dipalladium silicide (P-62m), Si lattice sites left vacant at random, c = 5.8/100 per lattice site, or 17% relative to Si sites only
functional: DFT (PBEsol)
remark: many defects may have changed form on relaxing; a cell changed shape, which a film might not allow
mass per unit volume: 9.70 g cm⁻³
volume change relative to the perfect crystal with the same number of lattice sites (uncertainty at least 0.5 percentage points): -2.9 %

S-adsorbed Al(110) (θ = 8.9 S/nm², initially adsorbate-free surface), reaction H2S(g) → S(surface) + H2(g), 0.90 nm² surface cell
functional: rev-vdW-DF2//r2SCAN+rVV10
remark: r2SCAN+rVV10 missed its lab check; a rebuilt layer, which a real surface needn't reach
cumulative average reaction energy up to this coverage, starting from zero: -1.82 eV

nickel disilicide (Fm-3m), freestanding (111) thin film (t = 1.24 nm), 12 atomic planes, both surfaces ending in Si 0.78 Å above the adjacent Ni plane as cut, ordered F overlayer adsorbed on the upper surface at a coverage of 8 atoms nm⁻²
functional: RPBE on rescaled r2SCAN geometries
Fermi-level DOS normalized per conductor atom: 0.271 states/(eV atom)

α-cristobalite SiO2(101) with 4.9 single silanols per nm², band of the Si-O stretch of OH bonded to Si (mixed with the motion of the slab's own bonds; the lower in wavenumber of 2 such; one mode per cell) at the reacting site before the step O-Hf(C5H5)(NMe2)2* → O-HfH(C5H5)(NMe2)* + MeN=CH2 (earlier: HfCp(NMe2)3 binds at O-H and loses NMe2 as HNMe2), 1.6 nm² cell
functional: rev-vdW-DF2
⟨d⟩ of the stretching bonds: 1.648 angstrom

reaction MoO2(acac)2* → MoO2(CH3C(O)CC(CH3)O)(acac)* + H* on Mo(110) precovered with 11.4 Si per nm², 1.75 nm² cell, acac: acetylacetonate
functional: r2SCAN+rVV10//rev-vdW-DF2
remark: the same calculation in rev-vdW-DF2 missed its lab check on clean surfaces' barriers; the barrier may be too high, as the path starts above the reactants' lowest state; it binds differently on the clean surface
coverage-induced shift of the transition-state energy from its clean-surface value, both relative to the gas phase: 3.92 eV

InGaZnO4 in the amorphous phase, Ga atom (bonded to 6 O; 3.82 Å from the defect) at interstitial H (charge -1; as a hydroxyl; nearest metals Ga at 2.3 Å, Ga at 2.4 Å, Ga at 2.7 Å, Zn at 2.7 Å and Zn at 2.7 Å)
functional: HSE06 on r2SCAN geometries
remark: such values missed their lab check; a learned potential made the glass; the structure isn't a minimum in HSE06; it may ionize in a larger cell; metals trap two of the electrons, and in HSE06 such forms are almost never as stable as charge +1; includes a lasting rearrangement of the glass
⁷¹Ga quadrupole coupling C_Q (eQV_zz/h): -16.3 MHz

Si (Fd-3m), recoiling Si atom, bonded to 4 Si, 144-atom cell at 0 K, kicked along [0.84 -0.49 -1], 15° from pointing at a bonded neighbour, on a line that passes 0.6 Å from the Si atom 2.3 Å ahead
functional: r2SCAN molecular dynamics
remark: not checked against measurements; may be too low, as the damage wasn't relaxed; from the kinematics of one head-on collision with a free atom
minimum incident H ion energy to transfer the threshold displacement energy (any surviving defect): 102 eV
minimum incident He ion energy to transfer the threshold displacement energy (any surviving defect): 31.4 eV
minimum incident B ion energy to transfer the threshold displacement energy (any surviving defect): 17.1 eV
minimum incident F ion energy to transfer the threshold displacement energy (any surviving defect): 14.2 eV
minimum incident Ar ion energy to transfer the threshold displacement energy (any surviving defect): 14.1 eV
minimum incident As ion energy to transfer the threshold displacement energy (any surviving defect): 17.3 eV

initially bare MgO(100) surface at HBr coverage of 11.4 nm⁻², reaction HBr(g) → HBr(surface, split or whole), 1.41 nm² surface cell
functional: RPA@PBEsol//r2SCAN+rVV10
remark: not checked against measurements; a rebuilt layer, which a real surface needn't reach
cumulative average reaction energy up to this coverage, starting from zero: -0.93 eV

gaseous tin tetraiodide (SnI4), Sn atom (bonded to 4 I), isolated molecule
functional: r2SCAN on r2SCAN+rVV10 geometries
ground-state QTAIM charge of Sn: 1.27 e
Bader charge on core-ionised Sn, counting the hole's positive charge: 1.16 e

ruthenium metal (P63/mmc), stretched along [2-1-10] with all other stress components relaxed to a constant 4 GPa hydrostatic pressure, stress and strain in excess of their hydrostatic values
functional: RPBE
remark: not checked against measurements
ideal tensile strength (first maximum of the true stress): 29.0 GPa
critical engineering strain ε_c at peak tensile stress: 12.5 %

gas-phase reaction Sb(OtBu)3 → Sb(OH)(OtBu)2 + Me2C=CH2
functional: PBE0-D3(BJ)
remark: not checked against measurements
H_TS − H_reactants at 298 K, single step: 217.7 kJ mol⁻¹
one-step activation entropy at 298 K and 1 bar: 15 J/(mol K)

β-Si3N4(0001) with 6.0 NH2 and 6.0 NH per nm², Cl atom (in ClH4HfN2; bonded to Hf; accepting an H bond from N) of the adsorbed product of the step N-HfCl2(NH2)* + NH3 → N-HfCl(NH2)2* + HCl (earlier: HfCl4 binds at N-H and loses Cl as HCl, then NH3 replaces the grafted group's Cl with NH2, releasing HCl), coverage 0.67 per nm²
functional: r2SCAN ΔSCF on r2SCAN+rVV10 geometries
remark: its lab check passed, but had no case like this; the product may have lower forms
chlorine 2p3/2 ionisation energy referred to the adsorbate-free surface's vacuum level after calibration against a single measured line: 201.66 eV